Calculated properties

| crystal | space group | functional | result |
|---|---|---|---|
| calcium copper selenide (CaCuSe2) | P4/mmm, tetragonal | r²SCAN | calculated bandgap 0.00 eV |
| lanthanum iridium silicide (LaIr2Si2) | I4/mmm, tetragonal | PET-OMAD-S (machine-learned potential) | Voigt–Reuss–Hill shear modulus 103.0 GPa; E_VRH 252.6 GPa; C11 294.5 GPa; C12 124.8 GPa; C13 87.33 GPa; C33 221.9 GPa |
| double perovskite Ba2MgWO6 | Fm-3m | PBEsol | Voigt–Reuss–Hill shear modulus 80.93 GPa; E_VRH 202.4 GPa; C11 221.2 GPa; C12 92.32 GPa; C44 94.25 GPa |
| ordered Ge0.5Si0.5C | R3m, rhombohedral | PBEsol | ΔEf 0.28 eV per atom |